Computed values

dissociation of adsorbed Rh(CH2CHCH2)3 to adsorbed Rh(CH2CHCH2)2 and CH2CHCH2 on the Rh(211) surface with NH preadsorbed at a coverage of 7.9 nm⁻², slab cell with a surface area of 1.78 nm² / RPBE//rev-vdW-DF2 / transition-state energy referenced to the vapor-phase reactant: 1.21 eV
HCOOH* → CHOH* + O* on Mo(321) precovered with 10.8 F/nm², slab cell with a surface area of 1.11 nm² / rev-vdW-DF2 (remark: this method missed its lab check on clean surfaces' barriers; any barrier to entering the layer is left out) / transition-state energy referenced to the vapor-phase reactant: -0.34 eV